Simulation summary

| Formula | Space group | System | Method | Remark | Nuclear quadrupole coupling constant (NQCC) of gallium-69 [MHz] |
|---|---|---|---|---|---|
| β-Ga2O3 | No. 12 | Mg_Ga-Si_Ga associate, charge +1, spin 1/2, on the Ga site with 4 O at a mean 1.84 Å and the Ga site with 6 O at a mean 2.00 Å, about C1 symmetry, nucleus: Ga with 4 O at 1.83 to 1.87 Å, 4.36 Å from the atom with the most spin | DD-PBE0 on HSE06 geometries | the sign means little, as η is near 1 | 17.1 |